With HSE06, we obtain for magnesium replacing gallium in wurtzite GaN (space group P6₃mc, no. 186) (charge 0, spin 1/2, about C1 symmetry, nucleus: Ga with 4 N at 1.91 to 1.96 Å, 3.8 Å from the atom with the most spin, mean of 2 alike) (remark: may not be the lowest state of this charge; the cell is far too small for this state) a quadrupole coupling eQVzz/h of ⁶⁹Ga of -11.4 MHz, a field-gradient asymmetry η of 0.27, a net spin on the atom (in its Voronoi cell) of -0.001 electrons, a net s spin on the atom (in its PAW sphere) of -0.001 electrons and a net d spin on the atom (in its PAW sphere) of 0.002 electrons.
Calculations on a defect pair of nitrogen replacing oxygen and fluorine replacing oxygen in β-Ga₂O₃ (charge +1, spin 1/2, on the O site with 3 Ga at a mean 1.91 Å and the O site with 3 Ga at a mean 1.87 Å, about C1 symmetry, nucleus: Ga with 3 O at 1.83 to 1.86 Å and 1 N at 1.89 Å, 1.89 Å from the atom with the most spin) with r2SCAN on HSE06 geometries yield a quadrupole coupling eQVzz/h of ⁶⁹Ga of 14.5 MHz and a net spin on the atom (in its Voronoi cell) of -0.003 electrons.